Simulation summary

HSE06+D3 run on HfO₄Pt (I4₁md, no. 109) finished: atomic volume = 11.6 Å³/atom
PBEsol run on InNTi₂ MAX phase, -1.5% (0001) biaxial strain finished: atomic volume = 13.8 Å³/atom
SevenNet-0 (machine-learned potential) run on La2AlInO6 (R-3) finished: elastic stiffness coefficient c44 = 41.67 GPa, ν (Hill average) = 0.348, speed of sound (longitudinal, polycrystalline) = 5.668 km s⁻¹, transverse wave speed c_T in a polycrystalline solid = 2.735 km s⁻¹, Debye temperature (elastic) = 391.2 K
OFR2 run on Sn₂Ta₃Zr (Fmm2, no. 42) finished: electronic density of states near the Fermi level (within about 0.2 eV) = 0.695 states/eV per atom
BEEF-vdW run on CoCrPPt₄ (P4/mmm, no. 123) (remark: doubtful) finished: ΔE_f = -0.21 eV per atom
HSE06 run on Cu₃NiRu₂W₂ (Cm, no. 8) (remark: doubtful: it includes the strain energy of another functional's geometry) finished: relative energy vs. Fmmm ordering = -1.131 meV/atom
PBEsol run on ScAgGa (P-62m) finished: ΔE_f = -0.47 eV per atom
SevenNet-l3i5 (machine-learned potential) run on Hf6CdBi2 (P-62m) (remark: doubtful: it relaxed to a cell whose proportions differ from the given one's by over 8%) finished: min. optical phonon freq. at Γ (imag. as negative) = 51.03 1/cm